Calculated properties

Compound; Space group; Case; Functional; Remark; Carbon-13 contact hyperfine coupling [MHz]; Dipolar ¹³C hyperfine coupling constant T (A∥ = a_iso + 2T) [MHz]; Integrated spin magnetization in the atom's Voronoi volume [electrons]
4H-SiC; P63mc; interstitial Rh, 4H polytype, charge 0, spin 1/2, about C1 symmetry, nucleus: C with 4 Si at 1.86 to 1.89 Å, 2.74 Å from the atom with the most spin; PBEsol on HSE06 geometries; -; 15.3; 2.84; 0.027
cubic diamond (carbon); -; Mg(C)–O(C) complex, charge 0, spin 1, about Cs symmetry, nucleus: C with 3 C at 1.49 to 1.50 Å and 1 Mg at 2.43 Å, with the most spin; PBEsol on HSE06 geometries; the ground state is unsure; 51.3; 34.9; 0.590